Task: estimate the r²SCAN+rVV10 result for the band of the C-O stretch of CO bonded to Ru (mixed with the C-O stretch of CO bonded to W; 2 modes per cell) at the reacting site after the step W(CO)5* → W(CO)4* + CO* (earlier: W(CO)6 dissociates at its bond to CO) on bare (0001)-oriented Ru (simulation cell of 1.0 nm²) (remark: the product may have lower forms).
Answer: average bond length for the stretching mode 1.152 Å, k<sub>∥</sub> (Cartesian, interatomic, along the bond) 97.3 eV/Å² and share of the assigned vibration in the band 71 %

Task: estimate the DD-r²SCAN result for an Y<sub>Hf</sub>-N<sub>O</sub> pair in hafnon (hafnium orthosilicate) (ground-state configuration in each charge state) (remark: the supercell may bias an open shell's anisotropy; not checked against measurements).
Answer: P<sub>min</sub> (q = 0), lowest principal value of the elastic dipole tensor P<sub>ij</sub> (P > 0 for expansion) 13.7 eV, second-largest principal component of the elastic dipole tensor for charge state 0 (positive if the defect expands the lattice) 17.8 eV and highest principal component of the elastic dipole tensor, P<sub>max</sub> (charge state 0, positive for expansion of the host) 21.6 eV

Q: What does DFT-PBEsol give for randomly placed Mg atoms on Al sites in NiAl (Pm-3m) (11.8 per 100 lattice sites, or 24% of the Al sites)?
A: The minimum Mg–Mg nearest-neighbor distance is 2.82 Å, the minimum Mg–Al nearest-neighbor distance is 2.83 Å, the minimum Mg–Ni nearest-neighbor distance is 2.46 Å, the minimum Al–Al nearest-neighbor distance is 2.83 Å, the minimum Al–Ni nearest-neighbor distance is 2.38 Å and the minimum Ni–Ni nearest-neighbor distance is 2.64 Å.

Q: What does r²SCAN+rVV10 give for trisilylamine adsorbed on β-Si3N4(0001) with 6.0 OH and 6.0 NH per nm² (molecular adsorption, coverage 0.67 nm⁻²) (remark: the surface is metastable, as it has a lower form)?
A: The net Bader charge of the adsorbate is 0.03 e and the adsorption-induced vacuum level shift is -0.08 eV.

Task: estimate the PBEsol ΔSCF on r²SCAN+rVV10 geometries result for a C atom (in C8H19N2Ta; bonded to 2 H, N and C; C-N 1.46 Å, C-C 1.52 Å) of the adsorbed product of the step O-H* + O-Ta(NtBu)(NEt2)2* → (O)2Ta(NtBu)(NEt2)* + HNEt2 (earlier: Ta(NtBu)(NEt2)3 binds at O-H and loses NEt2 as HNEt2) on am-Ta<sub>2</sub>O<sub>5</sub> with a surface OH concentration of 4.7 per nm² (coverage 0.79 × 10¹⁴ cm⁻²) (remark: not checked against measurements; one small patch, and a learned potential made the glass; the surface is metastable, as it has a lower form; the product may have lower forms).
Answer: core-level C 1s binding-energy shift (relative to C bonded to 2 H, N and C in gaseous Ta(NtBu)(NEt2)3, a mean over 6 such atoms) -0.81 eV

Task: estimate the TASK on r²SCAN geometries result for BAs (F-43m) with Se on 6.25% of the As sites (2.3×10²¹ cm⁻³) (periodic array of neutral dopants, at the undoped r2SCAN lattice, no spin-orbit coupling) (remark: the same calculation in HSE06 missed its lab check).
Answer: computed shift in band-gap energy when the undoped host is given as many electrons, balanced by a uniform positive background charge -0.039 eV, optical mass m<sub>opt</sub> with the donors replaced by host atoms and jellium at the same free-electron count 0.386 m_0 and unscreened ħω_p (undoped host, same electron count, jellium background) 2.85 eV

Q: What does ωB97M-V/SMD//B3LYP-D4 give for H<sub>3</sub>PO<sub>4</sub> attack on a Si(OH)<sub>2</sub>F-OSiH<sub>3</sub> cluster representing SiO<sub>2</sub> with Si–O bond rupture in aqueous medium (microsolvated by 6 extra waters, 1 mol/L etchant, associative route) (remark: this method missed its lab check)?
A: The ΔG‡(25 °C, largest rise from reactants or any earlier minimum) is 63.0 kJ/mol, the log10 of the pseudo-first-order Eyring rate constant per bond in s⁻¹ at 25 °C and 1 mol/L etchant is 1.8 and the dilute-limit log k at 25 °C (k = second-order Eyring rate constant per bond in M⁻¹ s⁻¹) is 1.8.

Q: What does r²SCAN+rVV10 give for an M-phase (P21/c) ZrO<sub>2</sub> (-111) film with 6 layers of metal ions and vacuum on both sides (bare, doped with 1 N for O and 1 F for O per 44 Å² cell, dopants in the outermost cation layer) (remark: not checked against measurements; the k-mesh can miss a band edge)?
A: The E<sub>vac</sub> − E<sub>VBM</sub> at the surface closest to the dopants is 6.52 eV, the energy from the valence band maximum to the vacuum level at the far face is 6.82 eV, the dopant-side electron affinity is 2.65 eV, the electron affinity χ on the far side of the film is 2.96 eV and the computed energy band gap (counting any surface states) is 3.9 eV.

Task: estimate the DFT-HSE06 result for a Ti<sub>Hf</sub>-Mg<sub>Hf</sub> pair in HfZrO<sub>4</sub> (HZO) (#7) (alloy with ordered site occupancies, energetically preferred defect structure taken separately for each charge) (remark: the pair may not be bound; the supercell may bias an open shell's anisotropy; not checked against measurements).
Answer: dΔE_f/dε for (001) in-plane biaxial strain (positive in tension), q = -3, ε<sub>F</sub> = 0 at the VBM -16 meV/% and slope of defect formation energy vs. tensile strain, uniaxial stress along [100], charge -3, Fermi level at the valence band edge 52 meV/%

Q: What does LAK on r²SCAN geometries give for an O atom (neighbours Ga at 1.85 Å (which has 5 O), Ga at 1.89 Å (5 O), Ga at 1.97 Å (4 O); 2.64 Å from the defect) at interstitial H (charge -1; as H on metal; nearest metals Ga at 1.6 Å, Ga at 2.5 Å, Ga at 3.0 Å, Ga at 3.2 Å and Ga at 3.3 Å) in non-crystalline Ga<sub>2</sub>O<sub>3</sub> (remark: such values missed their lab check; a learned potential made the glass; usually not the lowest form at this charge; includes a lasting rearrangement of the glass)?
A: The ¹⁷O quadrupole coupling constant (C_Q) is 4.73 MHz and the electric-field-gradient (EFG) asymmetry η is 0.02.

Task: estimate the r²SCAN-D4/SMD//B3LYP-D4 result for the aqueous cleavage of the Si-O bond of SiF3-OB(OH)3⁻ (a cluster model of borosilicate glass) by HF with H3O⁺ (explicit solvation by 3 extra waters, 1 molar etchant in preassociated form, associative channel) (remark: this method missed its lab check).
Answer: Gibbs energy ΔG of the 2nd intermediate (addition complex) relative to the infinitely separated reactants at 25 °C -36.1 kJ/mol

Task: estimate the transition-state theory with Eckart tunneling on ωB97M-V//ωB97X-D3(BJ) result for the gas-phase protolysis Nb(OH)Cl4 + H2O → Nb(OH)2Cl3 + HCl (remark: this method missed its lab check on rates).
Answer: log₁₀ reaction probability per collision (100 °C, high-pressure limit) -5.4, log₁₀ reaction probability per collision (200 °C, high-pressure limit) -5.2, log₁₀ reaction probability per collision (300 °C, high-pressure limit) -5.1 and log₁₀ reaction probability per collision (400 °C, high-pressure limit) -5.0

Task: estimate the DFT-PBEsol result for NaCl (Fm-3m) (in shear on (111) along [11-2], other stresses relaxed) (remark: past the first instability in r2SCAN).
Answer: τ<sub>true</sub> at shear strain γ = 28% 4.13 GPa, τ<sub>true</sub> at shear strain γ = 31.5% 4.39 GPa, τ<sub>true</sub> at shear strain γ = 35% 4.55 GPa, τ<sub>true</sub> at shear strain γ = 38.5% 4.64 GPa, τ<sub>true</sub> at shear strain γ = 42% 4.68 GPa and τ<sub>true</sub> at shear strain γ = 45.5% 4.62 GPa

Q: What does PBE0-D3(BJ) on r²SCAN+rVV10 geometries give for the reaction Ti-O + H2S → Ti-SH + H-O of one molecule with one Ti-O bond in amorphous TiO2 (at one 1.96 Å bond picked as typical, with the attacked Ti bonded to 6 O, and the leaving O to 3 Ti at angles of 99° and 102° to the bond) (remark: a learned potential made the glass)?
A: The computed supercell bandgap at the Γ point prior to insertion of the molecule is 4.97 eV and the computed Γ-point band gap of the supercell in the pre-reaction complex is 4.25 eV.

Q: What does rev-vdW-DF2 give for the reaction SiHF* → SiF* + H* on Si-terminated HfSi(210) (axes b < c < a) (remark: this method missed its lab check)?
A: The transition-state energy relative to the adsorbed reactant is 0.54 eV.

Q: What does DFT-r2SCAN give for a Zr<sub>La</sub>-Y<sub>La</sub> pair in hexagonal lanthana (O site (4 × La, 2.37–2.45 Å), q = +1) (remark: such values missed their lab check)?
A: The O 1s E<sub>B</sub>(defective) − E<sub>B</sub>(pristine) in the initial-state picture for an atom 1.3 Å from the defect centre is 0.27 eV, the initial-state O 1s core-level binding-energy shift relative to the perfect crystal, averaged over 2 atoms 2.2 Å from the defect center is 0.27 eV, the initial-state O 1s core-level binding-energy shift relative to the perfect crystal, averaged over 2 atoms 2.6 Å from the defect center is 0.39 eV, the O 1s E<sub>B</sub>(defective) − E<sub>B</sub>(pristine) in the initial-state picture for an atom 2.9 Å from the defect centre is -0.19 eV, the O 1s E<sub>B</sub>(defective) − E<sub>B</sub>(pristine) in the initial-state picture for an atom 3.1 Å from the defect centre is 0.36 eV and the O 1s E<sub>B</sub>(defective) − E<sub>B</sub>(pristine) in the initial-state picture for an atom 4.5 Å from the defect centre is -0.12 eV.